Simulation summary

Formula, Symmetry, System, Method, Result, expt.
Al₃GaN₄, C2/m, "biaxial ε∥ = +1%, (001) plane", PBEsol, a-axis length 10.40 Å; cell length b 3.336 Å; c lattice constant 10.29 Å; ρ_calc 4.185 g/cm3; average nearest-neighbor distance 1.907 Å; shortest Ga–neighbor distance in the first coordination shell 1.926 Å, -
In3Ga5Se6S2, P3m1, "+2% biaxial strain in the (0001) plane, other dimensions held", r2SCAN+D3(BJ), average nearest-neighbor distance 2.511 Å; shortest In–neighbor distance in the first coordination shell 2.524 Å; longest In bond length in the first coordination shell 2.790 Å, -
Ge₃Sb₂S₃Te₃, Cm, "biaxial ε∥ = -0.75%, (100) plane", r2SCAN, E(ε) − E(0) 0.742 meV atom⁻¹; ⟨σ∥⟩ (tension positive) -0.482 GPa, -
Mo2BC, I-4m2, "+2% biaxial strain in the (001) plane, other dimensions held", PBEsol, computed energy band gap 0.00 eV, "unstrained MoC0.5B0.5 (alloy, orthorhombic, Cmcm): band gap = 0 eV (a metal, no gap)"